DFT results

Compound & Space group & Theory & Result \\
\hline
ScPd2Cu & P4/mmm & r²SCAN & imaginary part of the interband dielectric function at 0.5 eV 5.2; imaginary part of the interband dielectric function at 0.75 eV 15; imaginary part of the interband dielectric function at 1 eV 26; imaginary part of the interband dielectric function at 1.25 eV 36; imaginary part of the interband dielectric function at 1.5 eV 38; imaginary part of the interband dielectric function at 2 eV 32 \\
NaPuMoO4(SeO4) & I-4 & r²SCAN & volume magnetization μ_0M 0.37 T \\
Sc6As2PS3 & C2/m & r²SCAN & product of resistivity and electron mean free path along the least favourable axis 18.4 ×10⁻¹⁶ Ω m² \\
Sr5Te4S & I4/mmm & r2SCAN+rVV10 & electron DOS mass m_de 0.60 m_e; conduction-band effective DOS at 300 K 1.2e+19 cm⁻³; energy separation to the next conduction band 0.06 eV; effective hole mass 0.66 m_e; hole density-of-states effective mass 1.2 m_e; effective density of states at the valence band edge at 300 K 3.3e+19 cm⁻³ \\